DFT results

We ran DFT (PBEsol) on pyrite-type palladium(II) fluoride and found that its formation energy from the elements is -1.04 eV/atom. Experimentally, PdF2 (Pa-3) has a formation enthalpy of -495 kJ/mol (cubic (fluorite-type)).
We ran rev-vdW-DF2 on RhCu₅ in P-3m1, no. 164 (remark: doubtful: it includes the strain energy of another functional's geometry) and found that its formation energy from the elements is 0.03 eV/atom.
When RhPS in Pmn21 is calculated with DFT (r2SCAN), the formation energy from the elements is -0.84 eV/atom.
When Au₂InBi₂ in P6₃/mmc, no. 194 is calculated with BLYP (remark: doubtful: it includes the strain energy of another functional's geometry), the formation energy from the elements is -0.01 eV/atom.
We ran DFT (PBEsol) on YTlB₂O₆ in R-3, no. 148 and found that its formation energy from the elements is -2.40 eV/atom.
When TiPt3S8 in C2/m is calculated with rVV10, the formation energy from the elements is -0.68 eV/atom.
We ran hybrid DFT (HSE06) on Au₂CoSn in F-43m, no. 216 (remark: doubtful: it includes the strain energy of another functional's geometry) and found that its formation energy from the elements is -0.04 eV/atom.
When Cs4Hg2AsSb in Amm2 is calculated with PET-OMat-S (machine-learned potential), the formation energy from the elements is -0.30 eV/atom.
We ran MACE-MPA-0 (machine-learned potential) on RhCo in Pm-3m, no. 221 and found that its formation energy from the elements is 0.18 eV/atom.
We ran MS1 on L10 CoNi in P4/mmm, no. 123 (Cmmm symmetry prior to relaxation) and found that its formation energy from the elements is -0.07 eV/atom.
When Rb₃TaSe₃Te in Cmc2₁, no. 36 is calculated with hybrid DFT (HSE06), the formation energy from the elements is -1.17 eV/atom.
We ran SevenNet-l3i5 (machine-learned potential) on InAl₃As₃P in Amm2, no. 38 and found that its formation energy from the elements is -0.44 eV/atom.
When Li₂MgSi in F-43m, no. 216 is calculated with PET-OMAD-S (machine-learned potential), the formation energy from the elements is -0.26 eV/atom.
When La₆Co₂Pt in P-31m, no. 162 is calculated with SOGGA, the formation energy from the elements is -0.21 eV/atom.
We ran r²SCAN+rVV10 on TaPtTe4 in P2/m (remark: doubtful: it includes the strain energy of another functional's geometry) and found that its formation energy from the elements is -0.28 eV/atom.
When Ta₂Nb₂Ru₅Co in P-1, no. 2 is calculated with DFT (PBEsol) (remark: doubtful: it relaxed to a cell whose proportions differ from the given one's by over 8%), the formation energy from the elements is -0.25 eV/atom.